Simulation summary

PBEsol on HSE06 geometries run on c-elemental silicon, vanadium in an interstitial position, charge 0, spin 5/2, about Td symmetry, nucleus: Si with 4 Si at 2.36 Å, 6.09 Å from the atom with the most spin, mean of 24 alike (remark: the ground state is unsure) finished: net spin on the atom (in its Voronoi cell) = 0.013 electrons